When Ca2ZnP2 (Cmc21) is calculated with r2SCAN, the Pugh ratio (K/G) is 1.54, the longitudinal acoustic velocity is 5.91 km/s, the transverse sound velocity is 3.48 km/s, the average acoustic velocity is 3.86 km/s, the Θ<sub>D</sub> is 410 K and the κ<sub>min</sub> is 0.91 W m⁻¹ K⁻¹.